DFT results

We ran DFT (r2SCAN) on a N vacancy (V_{N}) in h-boron nitride (expt. lattice, Q = +1) (remark: such values missed their lab check, which had only other elements) and found that its initial-state B 1s core-level shift (CLS) in binding energy vs. pristine bulk, mean over 2 atoms 1.4 Å from the defect centre is 2.46 eV, its defect-induced change in the 1s binding energy of one boron atom 1.5 Å from the center of the defect (initial-state model, relative to the perfect crystal) is 2.45 eV, its initial-state B 1s core-level shift (CLS) in binding energy vs. pristine bulk, mean over 3 atoms 2.9 Å from the defect centre is 1.09 eV and its initial-state B 1s core-level shift (CLS) in binding energy vs. pristine bulk, mean over 2 atoms 3.3 Å from the defect centre is 0.53 eV.